| formula | space group | theory | mean atomic volume [Å3/atom] |
|---|---|---|---|
| monoclinic Mg$_{3}$YLu$_{3}$Co$_{2}$ | Pm | GGA-PBEsol | 22 |
| BaSrTl4O4 | P2/m | SevenNet-0+D3(BJ) (machine-learned potential) | 22 |
| Ni6SnGeSe8 | Imm2 | GGA-PBEsol | 20 |
| monoclinic ZnPSeS$_{2}$ | C2/m | PET-OMAD-S+D3(BJ) (machine-learned potential) | 19 |
| monoclinic PbSn$_{5}$Te$_{6}$ | C2/m | PET-OMat-S (machine-learned potential) | 33 |
| rhombohedral Co$_{3}$Cu$_{4}$ | R3m | MACE-MPA-0 (machine-learned potential) | 12 |
| monoclinic InSb$_{5}$Se$_{4}$Te$_{5}$ | Cm | rVV10 | 32 |
| Ruddlesden-Popper Sr2SnO4 | I4/mmm | rigid-ion Morse (force field) | 15 |